Calculations on scheelite-type LiGdF₄ with LAK yield a heat of formation of -4.08 eV/atom.